Compound, Symmetry, Case, Theory, Remark, Result
adsorbate-free Cu(110) surface, -, "ordered monolayer of the carboxylic acid C19H38O2 (R-COOH → RCOO* + ½ H2, R = octadecyl), molecules packed at 4.46 per nm², 2 to a cell", rev-vdW-DF2, this kind of calculation missed its lab check; such tilts were far too large, average tail tilt angle from the surface normal 38 deg
a-Hf2Si2O5N2, -, "reaction Si-O + H2 → Si-H + H-O of one molecule with one Si-O bond, at one 1.66 Å bond picked as typical, with the attacked Si bonded to 2 O and 2 N, and the leaving O to 1 Si and 2 Hf at angles of 92° and 97° to the bond, with the molecule beside it, before it reacts", r2SCAN+rVV10, a learned potential made the glass, net charge on the attacked Si by Bader partitioning 3.14 e; Bader charge on the leaving O atom -1.47 e; Bader charge of the molecule's attacking hydrogen -0.02 e; q_Bader(transferred H) 0.00 e
gaseous Ru(CO)(PH3), -, name: carbonyl(phosphine)ruthenium, binary-encounter-Bethe (BEB) theory on G0W0 levels//ωB97X-D3(BJ), not checked against measurements; a ground state's spin is unsure, maximum total ionisation cross section by electron impact 16.5 Å²; peak position of the electron-impact ionization cross section 68 eV
"In-Ga-Zn oxide (amorphous, 3:1:1 metal atomic ratio)", -, "Ga atom (bonded to 4 O at 1.82 to 1.89 Å) (the lower in coupling of 2 such), sample 8, generated by quenching, no defect introduced", r2SCAN with semicore states, such values missed their lab check; a learned potential made the glass, ⁷¹Ga NMR quadrupolar coupling parameter C_Q -20.3 MHz
Ti5Si3, P63/mcm, "randomly placed Ti vacancies, defect concentration 10% on the Ti sublattice, 6.2 per 100 sites overall, FM starting configuration, frozen lattice, orientationally averaged", PBEsol + Kubo-Greenwood, "the host has few or slow carriers, so it may be off severalfold; relaxed without spin", spin-up residual resistivity (spin parallel to the initial moments) 490 micro-ohm cm; residual resistivity ρ_↓ of the spin channel antiparallel to the initial magnetic moments 490 micro-ohm cm
"SiH4/CoSi(100) adsorption system (Co/Si-terminated, 4.3 PF3/nm² preadsorbed)", -, cell cross-section 1.17 nm^2, r2SCAN+rVV10//rev-vdW-DF2, the same calculation in rev-vdW-DF2 missed its lab check on clean surfaces; the slab's lower magnetic state isn't used, ΔE_ads (negative for stable adsorption) -1.21 eV
amorphous In-Ga-Zn oxide (In:Ga:Zn = 1:1:2), -, "O atom (bonded to 2 Ga and 1 Zn; 2.93 Å from the defect) at an O vacancy holding one H (charge +1; as H on metal; the missing O was bonded to 1 In, 1 Ga and 2 Zn; nearest metals Ga at 1.8 Å, Zn at 2.2 Å, In at 2.5 Å, Zn at 2.9 Å and Ga at 3.2 Å)", DFT (r2SCAN), "not checked against measurements; a learned potential made the glass; without the cell's charged background, about 0.2 eV higher per unit of positive charge; with the core hole its sign may differ", "ΔEB(O 1s, initial state) with respect to the pristine-film O average 0.05 eV; O 1s binding energy shift without final-state effects, relative to the same atom in the absence of the defect -0.01 eV"
bare Mo(110) slab, -, "surface Mo atom (bonded to 10 Mo, and to W and Cl of the adsorbate; 0.1 Å above the adsorbate-free surface's top heavy atom; one of 2 alike) beside reacted WOCl4 (split into Cl3OW (on Mo) and Cl (on Mo)), θ = 0.89 nm⁻²", r2SCAN on r2SCAN+rVV10 geometries, other products may be lower, "ground-state QTAIM charge of Mo 0.18 e; net Bader charge of the core-ionized molybdenum atom, core-hole charge included -0.29 e"
the gas-phase dissociation Cu(acac)(PMe3) → Cu(acac) + PMe3, -, acac: acetylacetonato, B2GP-PLYP-D3(BJ)//ωB97X-D3(BJ), not checked against measurements, BDE at 0 K 1.95 eV
the reactant complex of the gas-phase oxidative addition Ir(MeCp) + HBr → IrH(MeCp)Br, -, triplet, PW6B95-D3(BJ)//ωB97X-D3(BJ), not checked against measurements; strong spin-orbit coupling is left out, relative enthalpy at 298 K (vs. separated reactants) -94.1 kJ/mol
a-In-Zn-O (cation ratio In:Zn = 1:5), -, "In atom (with a share of the trapped electrons; neighbours O at 2.13, 2.17 and 2.35 Å; nearest metal Zn at 2.64 Å; 2.64 Å from the defect) at interstitial H (charge -1; as a hydroxyl; nearest metals Zn at 2.2 Å, Zn at 2.3 Å, Zn at 2.4 Å, Zn at 2.4 Å and Zn at 2.5 Å)", LAK ΔSCF on r2SCAN geometries, "not checked against measurements; a learned potential made the glass; metals trap two of the electrons, and in HSE06 such forms are almost never as stable as charge +1; includes a lasting rearrangement of the glass; without the cell's charged background, about 0.2 eV higher per unit of positive charge", In 3d BE shift vs. mean In BE of the defect-free film 0.06 eV
monoclinic Ga2O3, -, "Cd_Ga, most stable configuration of each charge state", DFT (r2SCAN), the supercell may bias an open shell's anisotropy; not checked against measurements, "minimum eigenvalue of the elastic dipole tensor P(q = +1), electron chemical potential at the VBM (positive for a defect that expands the host) 6.9 eV; P2 (principal elastic dipole components ordered P1 ≤ P2 ≤ P3, positive = expansive), q = +1, EF = E_VBM 10.4 eV; largest principal value of the elastic dipole tensor in charge state +1 with the Fermi level at the VBM (positive for lattice expansion) 11.5 eV"
AlH2(N(CH3)2) adsorbed on Al/Cu-terminated η2-CuAl(001) (axes b < c < a), -, -, rev-vdW-DF2, -, longest Al-H bond length in the adsorbate 1.76 Å
hexagonal La2O3, -, "vanadium incorporated on the lanthanum sublattice, spin state with total moment 2 μB for defect charge 0 and 3 μB for defect charge -1", HISS, such values missed their lab check, Franck–Condon relaxation energy in charge state 0 after a vertical transition from charge state -1 2.46 eV
gaseous Ti(C10H18N2P)3 (C10H18N2P has SMILES CC(C)(C)c1n[n-]c(C(C)(C)C)p1), -, "from the crystal with space group P-1, 2 formula units per primitive cell, an ordered model of a disordered crystal", r2SCAN on an unrelaxed geometry taken from a crystal, -, S = 3/2 − S = 1/2 energy difference 310 kJ/mol
the reaction CH3OH* → CH3* + OH* on Ru(0001) precovered with 2.9 PF3 per nm², -, 1.02 nm² cell, rev-vdW-DF2, not checked against measurements, "surface reaction energy ΔE, each adsorbate in its own cell -0.80 eV"
anatase TiO2 with 4 Sb for Ti and 1 Ti vacancy in 16 formula units, -, "lowest arrangement found, stress-free", DFT (PBEsol), the same calculation in r2SCAN+rVV10 missed its lab check; the rutile cell can't hold a distortion that may lower it; these methods wrongly put other TiO2 phases below rutile, energy with the rutile phase taken as zero 48.1 meV per formula unit
"initially bare Si(111), with adatoms and rest atoms (2×2), after adsorbing 2.6 Cl per nm²", -, "reaction HCl(g) → Cl(surface) + 1/2 H2(g), 1.53 nm² cell", rev-vdW-DF2//r2SCAN+rVV10, "r2SCAN+rVV10 missed its lab check on metals; a rebuilt layer, which a real surface needn't reach", "avg. reaction energy, zero to current coverage -1.78 eV"
"cubic rocksalt (B1) ZnO with sodium and yttrium substituting 25% and 25% of the cations, respectively", -, "fully relaxed Zn24Na12Y12O48 supercell, one special quasi-random structure", DFT (r2SCAN), not checked against measurements, lattice constant a 4.550 Å
"AlH(CH3)* on Al/Ni-terminated NiAl(110) bearing 1.2 pre-adsorbed 1,4-diisopropyl-1,4-diazabutadiene (iPr-dad) molecules per nm²", -, "1.64 nm² cell, iPr-dad: 1,4-diisopropyl-1,4-diazabutadiene", rev-vdW-DF2, -, "d(Al_ads–Ni_surf), shortest 2.39 Å; minimum Al(ads)-Al(surf) bond distance 2.78 Å; d(H_ads–Ni_surf), shortest 1.55 Å; Al–C bond distance in the adsorbate 1.98 Å; C–H bond distance in the adsorbate 1.10 Å; Al–H bond distance in the adsorbate 1.87 Å"
additional O atom in a-TiB2, -, "one cell, migration-limiting saddle on the easiest endless route, neighbours B 1.36 Å, Ti 1.90 Å, Ti 2.04 Å, Ti 2.40 Å, zero-point energy not included", RPBE on rescaled r2SCAN geometries, not checked against measurements; for H in metallic glasses such barriers are mostly above the measured ones; a learned potential made the glass, per-atom activation energy of the permeation coefficient with spin-triplet O2 gas as the reference -0.19 eV; activation energy for diffusion 2.76 eV
C, Fd-3m, "S on C's site next to interstitial C, in its lowest form at each charge", DFT (r2SCAN), -, "minimum eigenvalue of the elastic dipole tensor P(q = +1), electron chemical potential at the VBM (positive for a defect that expands the host) 25.0 eV; P2 (principal elastic dipole components ordered P1 ≤ P2 ≤ P3, positive = expansive), q = +1, EF = E_VBM 44.0 eV; largest principal value of the elastic dipole tensor in charge state +1 with the Fermi level at the VBM (positive for lattice expansion) 75.3 eV"
V adatom on Zn(0001), -, -, DFT (PBEsol), the same calculation in r2SCAN+rVV10 missed its lab check on barriers, hopping barrier along the easiest diffusion direction 0.256 eV
reaction Zr(CH3O)(MeCp)(CH3)* → Zr(CH3O)(MeCp)* + CH3* on Si-terminated ZrSi2(021) (axes c < a < b), -, -, optB88-vdW//rev-vdW-DF2, the same calculation in rev-vdW-DF2 missed its lab check; DFT didn't follow the whole path, activation energy from the adsorbed reactant 0.35 eV
added Fe atom in a-SiCN:H (H content 39 at.%), -, "0 charge state, average over supercells", DD-PBE0 on r2SCAN geometries, not checked against measurements; the glass is a bond-switching model; charge or spin leaves the guest in some cells; an electronic state is unsure, overall barrier to travel 10 Å from the most stable position 2.73 eV
amorphous In2O3, -, "O atom (bonded to 3 In; 3.95 Å from the defect) at an O vacancy (charge +2; the missing O was bonded to 3 In; nearest metals In at 2.3 Å, In at 2.4 Å, In at 3.3 Å, In at 3.4 Å and In at 4.0 Å)", DFT (r2SCAN), "not checked against measurements; a learned potential made the glass; includes a lasting rearrangement of the glass; without the cell's charged background, about 0.2 eV higher per unit of positive charge; with the core hole its sign may differ", "ΔEB(O 1s, initial state) with respect to the pristine-film O average -0.31 eV; O 1s binding energy shift without final-state effects, relative to the same atom in the absence of the defect -0.06 eV"
perovskite SrZrO3 with 1 Ca for Zr and 1 O vacancy in 8 formula units, -, "lowest arrangement found, stress-free, space group P1, pseudocubic axes a ≤ b ≤ c, single domain at 0 K and fixed strain", DFT-LDA, "the same calculation in r2SCAN+rVV10 missed its lab check; a very soft mode makes the permittivity uncertain along one axis; the cell is polar, so this may be a frozen ferroelectric's response", lowest principal value of the static dielectric constant κ 28.1; median eigenvalue of the static permittivity tensor εs 32.6; highest principal value of the static permittivity tensor 46.6
gaseous Nb(SiMe3)F4, -, name: tetrafluoro(trimethylsilyl)niobium, B2GP-PLYP-D3(BJ)//ωB97X-D3(BJ), not checked against measurements, vertical ionization potential 9.26 eV; adiabatic IE with rearrangement upon ionization 7.14 eV; vertical electron affinity 0.87 eV; EA (adiabatic) 1.73 eV; vertical detachment energy (VDE) of the anion 2.34 eV
Pd2Si, P-62m, "dissolved In, rich limits set by the pure elements or spontaneous vacancies, ignoring other compounds", RPBE on r2SCAN geometries, not checked against measurements, "equilibrium activation energy for diffusion by the interstitial mechanism, relative to its most stable site (Pd-rich limit) 4.47 eV; equilibrium activation energy for diffusion by the interstitial mechanism, relative to its most stable site (Si-rich limit) 2.81 eV"
bare (10-10) face of beta-Si3N4, -, "C atom (in C6H17HfN3; bonded to 2 H and N, and to N of the surface) of reacted Hf(NMe2)4 (split into C6H17HfN3 (on N and Si), H (on N) and C2H6N (on Si)), θ = 0.76 nm⁻²", HSE06 ΔSCF on r2SCAN+rVV10 geometries, "its lab check passed, but had no case like this; other products may be lower", "C 1s core ionization energy (relative to the vacuum level of the surface with no adsorbate, calibrated using one experimental peak) 292.43 eV"
SiO2(101) surface (α-cristobalite) bearing 4.9 OH/nm² as single silanols, -, "reaction O-H* + ReF6 → O-ReF5* + HF (first ligand exchange), periodic surface cell, 1.63 nm²", r2SCAN+rVV10, -, transition-state interatomic distance of the H–F bond made in the reaction 1.76 Å; transition-state interatomic distance of the Re–O bond made in the reaction 1.98 Å; TS bond length of the O–H bond that is cleaved 0.99 Å; TS bond length of the Re–F bond that is cleaved 1.96 Å; lower bound on the imaginary frequency of the transition state 390 cm-1
"Ni(PF3)4/NiSi(111) adsorption system (Ni/Si-terminated, 2.6 N(CH3)2/nm² preadsorbed)", -, cell cross-section 1.54 nm^2, rev-vdW-DF2, -, Ni–P bond distance in the adsorbate 2.10 Å; longest F-P bond length in the adsorbate 1.58 Å